Simulation summary

formula & space group & method & a-axis lattice constant [Å] & lattice parameter b [Å] & unit-cell edge length c [Å] & density ρ [g/cm³] & average nearest-neighbour interatomic distance [Å] & lattice parameter β (conventional cell) [°] \\
\hline
TiTaNb2W4 & C2/m & r2SCAN meta-GGA & 5.552 & 9.058 & 5.609 & 14.39 & 2.767 & 109.9 \\